Crystal & System & Theory & Remark & Result \\
\hline
Ru substituting for Mo at the (211) twin boundary in C11b MoSi2 & one solute atom per 0.85 nm² & DFT-PBEsol & not checked against measurements & Rice-Wang change in the work of separation per solute atom (negative if embrittling) (solute at its most stable site on either fracture surface) -1.04 eV \\
Co at the coincidence-site interface formed by Ir(111) and wurtzite-type AlN(000-1) with N termination & one solute atom per 0.77 nm², matched at 4:3 surface cells, rotated by 30°, AlN strained by 1% and 1% & RPBE & the same calculation in r2SCAN missed its lab check; an idealized interface, with no sites tried inside the AlN; the fracture surfaces are metastable; includes a transfer of charge that parted faces wouldn't have & Rice-Wang change in the work of separation per solute atom (negative if embrittling) (solute on the AlN fracture surface) -0.52 eV \\
F at the Σ5 (001) twist grain boundary in fcc Cu & one solute atom per 0.64 nm² & DFT-PBEsol & only its sign in r2SCAN was checked against measurements & Rice-Wang change in the work of separation per solute atom (negative if embrittling) (solute left where the cleavage finds it) -1.53 eV \\
Hf at the Σ17 (530)[001] symmetric tilt grain boundary in bcc Mo & one solute atom per 0.87 nm² & DFT (r2SCAN) & only its sign was checked against measurements & Rice-Wang change in the work of separation per solute atom (negative if embrittling) (solute left where the cleavage finds it) -0.01 eV; change in the work of separation per area (solute left where the cleavage finds it) 0.00 J/m² \\